CoZnSi in P21/m, on the lattice of CoAlSi by DFT (r2SCAN) => lowest optical phonon at the zone centre (negative if imaginary) 113.6 cm⁻¹
rubidium ozonide (RbO₃) in P2₁, No. 4 by DFT (LDA) => lowest optical phonon at the zone centre (negative if imaginary) -38.83 cm⁻¹
Al₂SnSe in I4̄2d, No. 122, +2% (110) biaxial strain by DFT-PBEsol => lowest optical phonon at the zone centre (negative if imaginary) 63.20 cm⁻¹
NbMo₅ in Cmmm, No. 65 by hybrid DFT (HSE06) => lowest optical phonon at the zone centre (negative if imaginary) 171.5 cm⁻¹
ordered Hf₀.₂Ti₀.₈S₂ in C2/m, No. 12 by rVV10 => lowest optical phonon at the zone centre (negative if imaginary) -111.1 cm⁻¹
BeZn₂OTe₂ in P6₃mc, No. 186 by DFT (r2SCAN) => lowest optical phonon at the zone centre (negative if imaginary) -101.8 cm⁻¹
K₅LiO₂Po in P4/mmm, No. 123 by DFT (r2SCAN) => lowest optical phonon at the zone centre (negative if imaginary) 68.51 cm⁻¹, mean electronic relative permittivity 3.321, long-wavelength refractive index (mean over directions) 1.823
W5MoAl2 in P-4m2 by DFT-PBEsol => lowest optical phonon at the zone centre (negative if imaginary) 125.8 cm⁻¹, resistivity from phonons at 300 K (in the basal plane) 23.65 μΩ cm, resistivity from phonons at 300 K (along c) 21.25 μΩ cm, electron-phonon coupling constant λ 0.388, electrons' mean free path at 300 K 6.088 nm
cubic perovskite BaMoO₃, uniaxially strained by +1% along [001], zero transverse strain by DFT (r2SCAN) => lowest optical phonon at the zone centre (negative if imaginary) 141.0 cm⁻¹
Li₄AgCl₅ in R3m, No. 160, ε_[11̄00] = +1%, uniaxial by DFT-PBEsol => lowest optical phonon at the zone centre (negative if imaginary) 20.82 cm⁻¹, mean electronic relative permittivity 2.804, long-wavelength refractive index (mean over directions) 1.675
MgCd2S3 in P3m1, -2% biaxial strain in the (0001) plane by DFT-PBEsol => lowest optical phonon at the zone centre (negative if imaginary) 26.22 cm⁻¹, mean electronic relative permittivity 5.449, long-wavelength refractive index (mean over directions) 2.334
Sn3PtS6Se2 in P3m1 by PET-OMat-S+D3(BJ) (machine-learned potential) => lowest optical phonon at the zone centre (negative if imaginary) 17.98 cm⁻¹